First-principles data

At the DFT-r2SCAN level, a neutral Sc antisite on the Ni site in NiSc2Zn3 (space group R-3m) (supercell size: 24 atoms) shows an average outward displacement of the defect's nearest neighbors of 0.094 Å and a maximum change in position of a host atom of 0.114 Å.
According to DFT-r2SCAN, a neutral Ge antisite on the Si site (site 3 of 6) in CGe7Si8 (space group Cm) (supercell size: 32 atoms) has an average outward displacement of the defect's nearest neighbors of 0.034 Å and a maximum change in position of a host atom of 0.046 Å.
At the DFT-r2SCAN level, a neutral Sb antisite on the Pd site (11-fold site) in BaPd6Sb4 (space group P-6m2) (supercell size: 33 atoms) (remark: doubtful: the result may have an error that comes from the set-up or the analysis) shows an average outward displacement of the defect's nearest neighbors of 0.099 Å.
At the DFT-r2SCAN level, a neutral Sn antisite on the Pt site (site 2 of 5) in Pt12Sn3Ti (space group P4/mmm) (supercell size: 32 atoms) shows an average outward displacement of the defect's nearest neighbors of 0.001 Å and a maximum change in position of a host atom of 0.078 Å.
According to DFT-r2SCAN, a neutral vacancy on the O sublattice (site 3 of 3) in BiLaO6Ru2 (space group Imm2) (supercell size: 30 atoms) has an average outward displacement of the defect's nearest neighbors of -0.246 Å and a maximum change in position of a host atom of 0.471 Å.
At the DFT-r2SCAN level, a neutral vacancy on the Pd sublattice (site 3 of 5) in CrPd14Te (space group P4/mmm) (supercell size: 32 atoms) shows an average outward displacement of the defect's nearest neighbors of -0.039 Å and a maximum change in position of a host atom of 0.043 Å.
At the DFT-r2SCAN level, a neutral Si-on-Al antisite (8-fold site) in Fe2AlSi (space group Pm-3m) (32-atom cell) shows an average outward displacement of the defect's nearest neighbors of -0.048 Å and a maximum change in position of a host atom of 0.048 Å.
According to DFT-r2SCAN, a neutral vacancy on the Cr sublattice in Co2CrGe (space group Fm-3m) (supercell size: 32 atoms) has an average outward displacement of the defect's nearest neighbors of 0.030 Å and a maximum change in position of a host atom of 0.039 Å.
At the DFT-r2SCAN level, a neutral Te vacancy (site 4 of 6) in CsSiTe3 (space group Cc) (40-atom cell) shows an average outward displacement of the defect's nearest neighbors of -0.348 Å and a maximum change in position of a host atom of 0.508 Å.
At the DFT-r2SCAN level, a neutral vacancy on the Ir sublattice in CaIrSr2 (space group Pnma) (supercell size: 32 atoms) shows an average outward displacement of the defect's nearest neighbors of 0.140 Å and a maximum change in position of a host atom of 0.216 Å.
According to DFT-r2SCAN, a neutral As antisite on the Sb site in As5In7Sb2 (space group I-4m2) (supercell size: 28 atoms) has an average outward displacement of the defect's nearest neighbors of -0.129 Å and a maximum change in position of a host atom of 0.131 Å.
At the DFT-PBEsol level, a neutral vacancy on the Fe sublattice in Al2Fe3Si (space group P63/mmc) (supercell size: 36 atoms) shows an average outward displacement of the defect's nearest neighbors of -0.010 Å and a maximum change in position of a host atom of 0.078 Å.
At the DFT-r2SCAN level, a neutral Ca vacancy in SrCa2Pd2 (space group P4/mbm) (30-atom cell) shows an average outward displacement of the defect's nearest neighbors of 0.001 Å and a maximum change in position of a host atom of 0.363 Å.
At the DFT-r2SCAN level, a neutral vacancy on the Cr sublattice in Cr2Ir9Ni (space group P4/mmm) (supercell size: 48 atoms) (remark: doubtful) shows an average outward displacement of the defect's nearest neighbors of -0.011 Å and a maximum change in position of a host atom of 0.046 Å.
According to DFT-r2SCAN, a neutral vacancy on the Ag sublattice in AgSe3SrY (space group C2/m) (supercell size: 36 atoms) has an average outward displacement of the defect's nearest neighbors of -0.056 Å and a maximum change in position of a host atom of 0.602 Å.
At the DFT-r2SCAN level, a neutral In-on-Cu antisite (site 2 of 4) in HfCu8In3 (space group P1) (36-atom cell) shows an average outward displacement of the defect's nearest neighbors of 0.095 Å and a maximum change in position of a host atom of 0.123 Å.